Computed values

Compound & Symmetry & Theory & Result & expt. \\
\hline
Sr2Y5As5 & R-3m & r2SCAN+rVV10 & ω$_{max}$(Γ) without LO-TO splitting 207 cm⁻¹; lowest optical phonon frequency 39 cm⁻¹; ν(Sr) for oscillation in unison with its own images 116 cm⁻¹ & - \\
ScCoGa5 & P4/mmm & r²SCAN & ω$_{max}$(Γ) without LO-TO splitting 283 cm⁻¹; lowest optical phonon frequency 99 cm⁻¹; ν(Sc) for oscillation in unison with its own images 223 cm⁻¹ & - \\
Ti-Mo-Al compound TiMoAl$_6$ & P4/mmm & r²SCAN & ω$_{max}$(Γ) without LO-TO splitting 383 cm⁻¹; lowest optical phonon frequency 155 cm⁻¹; root mean square phonon frequency ω$_{rms}$ 276 cm⁻¹ & - \\
cubic zirconium(IV) oxide & - & r²SCAN & ω$_{max}$(Γ) without LO-TO splitting 575 cm⁻¹; ν (strongest IR line) 245 cm⁻¹; ratio of strongest-line to total infrared intensity (I$_{max}$/I$_{tot}$) 100 %; IR intensity of the strongest mode 3990 km/mol per formula unit; ΣI_IR/V (all modes) 121.29 km/mol per Å³ & ZrO2 (monoclinic, P21/c): highest zone-centre phonon = 757 cm⁻¹ (highest Raman-active mode, Raman spectroscopy) \\
thallous molybdate (Tl$_2$MoO$_4$) & C2 & r²SCAN & ω$_{max}$(Γ) without LO-TO splitting 897 cm⁻¹; wavenumber of the most intense Raman band in the 120–400 cm⁻¹ region 294 cm⁻¹; dS/dΩ of the strongest Raman line within 120–400 cm⁻¹ 205.5 10⁻⁹ per cm and steradian; Raman efficiency summed over all non-longitudinal modes between 120 and 400 cm⁻¹ 671.9 10⁻⁹ per cm and steradian; fraction of the full spectrum's integrated Raman intensity due to the strongest line from 120 to 400 cm⁻¹ 14 % & - \\
Br1 I2 Lu1 & C2/m & r2SCAN+rVV10 & ω$_{max}$(Γ) without LO-TO splitting 172 cm⁻¹; wavenumber of the most intense Raman band in the 120–400 cm⁻¹ region 131 cm⁻¹; dS/dΩ of the strongest Raman line within 120–400 cm⁻¹ 259.1 10⁻⁹ per cm and steradian; Raman efficiency summed over all non-longitudinal modes between 120 and 400 cm⁻¹ 317.9 10⁻⁹ per cm and steradian; fraction of the full spectrum's integrated Raman intensity due to the strongest line from 120 to 400 cm⁻¹ 34 % & - \\
HoRh$_2$Si$_2$ (holmium rhodium silicide) & I4/mmm & r²SCAN & ω$_{max}$(Γ) without LO-TO splitting 461 cm⁻¹; lowest optical phonon frequency 109 cm⁻¹; root mean square phonon frequency ω$_{rms}$ 255 cm⁻¹ & - \\
BiInF$_6$ (bismuth indium fluoride) & R$\bar{3}$ & r2SCAN+rVV10 & ω$_{max}$(Γ) without LO-TO splitting 547 cm⁻¹; wavenumber of the most intense Raman band in the 120–400 cm⁻¹ region 254 cm⁻¹; dS/dΩ of the strongest Raman line within 120–400 cm⁻¹ 51.7 10⁻⁹ per cm and steradian; Raman efficiency summed over all non-longitudinal modes between 120 and 400 cm⁻¹ 67.6 10⁻⁹ per cm and steradian; fraction of the full spectrum's integrated Raman intensity due to the strongest line from 120 to 400 cm⁻¹ 55 % & - \\